[evGW@r²SCAN] AgAlSTe [Cc]: calculated bandgap energy = 2.81 eV
[WC] Nb3Zn [Pm-3m], on the lattice of Zr3Zn: lowest zone-center optical phonon frequency (negative if imaginary) = 134.1 cm^-1
[GW (G₀W₀@r²SCAN)] YScAl2N4 [P2/m], +3.6% biaxial strain in the (001) plane, other dimensions held (remark: doubtful: the result may have an error that comes from the set-up or the analysis): calculated direct band gap = 1.942 eV
[CAM-B3LYP] Cs2Li4Br5Cl [I-42m], +3.6% shear strain between [100] and [001]: calculated direct band gap = 8.838 eV
[DFT-PBEsol] ScInCaSe3 [Cmcm]: electron effective mass = 0.58 m_0
[DFT-PBEsol] Na4Br2IClF4 [Amm2]: electron effective mass = 1.59 m_0
[DFT-PBEsol] Ga4AlAs3Sb2 [R3m], +1.2% biaxial strain in the (10-10) plane (remark: without LO-TO splitting): highest phonon wavenumber at q = 0 (without LO–TO splitting) = 348 cm^-1
[DFT (LDA)] molybdenum tetraboride (MoB4) [P63/mmc]: formation energy from the elements = -0.29 eV atom⁻¹
[HSEsol] V3Se2 [I4/mmm]: calculated bandgap energy = 0.00 eV
[MS1] MnFe2Ga3 [Cmmm]: mean density of states in a window of roughly ±0.2 eV centred on EF = 0.405 states/eV per atom, spin polarization near EF = -40.38 %, largest single-site spin moment (m_max) = 3.035 Bohr magnetons
[DFT-r2SCAN] BaCd2S3 [Immm], on the lattice of BaSr2S3 (remark: doubtful): ε∞ (isotropic average) = 6.856, polarization-averaged long-wavelength refractive index = 2.618
[DFT-HSE06] GeTe [P63/mmc]: calculated bandgap energy = 0.00 eV; vs observed: GeTe (amorphous): optical gap 0.52 eV (298 K, photon energy where absorption coefficient is 100 cm-1)
[DFT-PBEsol] Ti3CuB4 [Pmmm] (remark: without LO-TO splitting): highest phonon wavenumber at q = 0 (without LO–TO splitting) = 879 cm^-1
[DFT-PBEsol] Hg3S2Se [P-4m2]: G_VRH = 15.15 GPa, Hill-averaged Young's modulus = 41.76 GPa, second-order elastic constant C11 = 83.87 GPa, second-order elastic constant C12 = 36.41 GPa, second-order elastic constant C13 = 51.72 GPa, second-order elastic constant C33 = 67.27 GPa
[PET-OMAD-S (machine-learned potential)] ordered Cd0.2Zn0.8S [R3m]: incompressibility = 71 GPa
[r²SCAN+D3(BJ)-ATM] Mg2Zn3HgO6 [C2]: electron effective mass = 0.23 m_0